DFT results

amorphous Al2O3 film surface with an areal OH density of 7.2/nm², reaction FC6H4NH2 → C6H5FN* + H* (by N-H scission), 1.11 nm² supercell; r²SCAN+rVV10 (remark: one patch of a glass that a learned potential made; the slab has a lower form); length of the new H-O bond in the product 0.97 Å; length of the new N-Al bond in the product 1.82 Å
AsGa in F-43m, hexagonal stacking inclusion, four layers thick, on (111), two-interface total; PBEsol on r²SCAN geometries (remark: not checked against measurements); fault energy 101 mJ/m²
gas-phase ion-pair formation e⁻ + ZnCl(OtBu) → ZnCl⁻ + OtBu⁺ (rearranged) + e⁻; r²SCAN-D4//ωB97X-D3(BJ) (remark: not checked against measurements); thermochemical threshold energy at 0 K 7.36 eV
perovskite cell of 8 SrZrO3 units with 2 of its strontium atoms replaced by calcium, one quasi-random atomic arrangement, vanishing stress tensor, symmetry P21/m, pseudo-cubic axes a, b, c from shortest to longest; PBEsol (remark: the same calculation in r2SCAN+rVV10 missed its lab check); soft-mode frequency along a 103 cm-1; soft-mode frequency along b 101 cm-1; soft-mode frequency along c 155 cm-1; soft-mode share of the ionic permittivity along a 0.37; soft-mode share of the ionic permittivity along b 0.11; soft-mode share of the ionic permittivity along c 0.12
adsorbate-free cubic-phase TaN(100) with structural distortion, surface N atom (bonded to 4 Ta, and to C of the adsorbate; 0.5 Å above the adsorbate-free surface's top heavy atom) beside reacted hexafluorobutadiene (split into C4F2 (on N and Ta) and 4 × F (on Ta)), adsorption density 0.65 nm⁻²; r²SCAN on r²SCAN+rVV10 geometries (remark: the thin slab distorts; the surface is metastable, as it has a lower form; other products may be lower); Bader charge of N (ground state) -1.45 e; Bader charge of N (with the core hole, counting its charge) -1.30 e
AgAuCl6Cs2 in Fm-3m, crystal structure from r2SCAN; PBEsol + Boltzmann transport with a constant mean free path (remark: not checked against measurements; without dispersion, so weakly bound layers or chains may lie too far apart); transverse orbital magnetoresistance Δρ/ρ (averaged over three axes, with field times mean free path at 100 T nm) 2.3 %; transverse orbital magnetoresistance Δρ/ρ (averaged over three axes, with field times mean free path at 1000 T nm) 45 %; longitudinal orbital magnetoresistance Δρ/ρ (averaged over three axes, with field times mean free path at 100 T nm) 0.48 %; longitudinal orbital magnetoresistance Δρ/ρ (averaged over three axes, with field times mean free path at 1000 T nm) 7.2 %
decomposition of surface-bound CH3C(CH)(CH3)NH2 to surface-bound CH3C(C)(CH3)NH2 and hydrogen adatom on Ru(0001); harmonic transition-state theory on RPBE//rev-vdW-DF2; log10 of the forward rate constant in s⁻¹ (200 °C) 10.8; log10 of the forward rate constant in s⁻¹ (300 °C) 11.2; log10 of the forward rate constant in s⁻¹ (400 °C) 11.5; log10 of the backward rate constant in s⁻¹ (300 °C, per site at unit coverages) 6.1
6-cation-layer free-standing (10-10) slab of hexagonal wurtzite ZnO (P63mc), (2×1) surface cell of 34 Å², 1 H2O adsorbed per side; one-shot HSE06 on r²SCAN+rVV10 orbitals and geometries (remark: not checked against measurements; sensitive to the arrangement of H; the k-mesh can miss a band edge); ionisation energy (mean of both faces) 6.97 eV; electron affinity (mean of both faces) 4.14 eV; calculated band gap (counting any surface states) 2.83 eV
O6Pb2TiZr in R3m, La(Pb) defect, 3a site, CN = 9 (O), d_avg = 2.77 Å; r²SCAN; Bader charge of the La atom (defect charge +1) 2.20 e
Σ55 (756)[11-2] symmetric tilt grain boundary in bcc Ta; PBEsol (remark: the same calculation in r2SCAN missed its lab check); grain boundary energy 1.492 J/m²
SiH3(NiPr2) adsorbed on bare RuAl(110), coverage 1.00 per nm², intact; r²SCAN+rVV10 (remark: at best metastable, as a reacted form is lower in r2SCAN+rVV10); shortest bond from adsorbate H to surface Ru 2.03 Å; largest change in C-H bond length on adsorption 0.052 Å; largest change in Si-N bond length on adsorption 0.020 Å; largest change in C-N bond length on adsorption -0.017 Å
formation of [Ge(C3H4O3)(OH)2(H2O)] and H2O from [Ge(OH)4] and C3H6O3 in aqueous solution, ligand, in any protonation state: L-lactate; PBE0-D3(BJ)/SMD//B3LYP-D4 with no outer waters (remark: not checked against measurements, and ωB97M-V/SMD's mean absolute error on binding constants is 8.1 log units); log10 of the equilibrium constant at 25 °C -1.1